Calculated properties

With r2SCAN, we obtain for an O atom (bonded to 1 Ga and 3 Zn; to 1 Ga and 2 Zn without the defect; 3.20 Å from the defect) at an O vacancy holding two H (charge 0; as two H on metals; the missing O was bonded to 2 Ga and 2 Zn; nearest metals Ga at 1.8 Å, Zn at 2.1 Å, Ga at 2.7 Å, Zn at 2.7 Å and Zn at 3.6 Å) in amorphous InGaZnO4 with a low mass density of 5.24 g cm⁻³ (remark: such values missed their lab check; a learned potential made the glass; includes a lasting rearrangement of the glass) an electric quadrupole coupling constant C_Q of the O-17 nucleus of -2.70 MHz and an electric-field-gradient (EFG) asymmetry η of 0.43.